Simulation summary

NiCl₂(ad) → NiCl(ad) + Cl(ad) on Ni/Si-terminated NiSi(111) precovered with 2.6 × 10¹⁴ H atoms/cm², in-plane cell area 1.16 nm² / rev-vdW-DF2 (remark: this method missed its lab check on clean surfaces' barriers; the layer rearranges into a higher form than its reference, and a lower one may exist; it may split as it lands) / ETS − EIS, with the adsorbed reactant as initial state 0.53 eV
SiF₂* dissociation to SiF* + F* at the (100) surface of iridium / RPBE//rev-vdW-DF2 / ETS − EIS, with the adsorbed reactant as initial state 0.96 eV / Ea,app (from the gas-phase reactant) -1.90 eV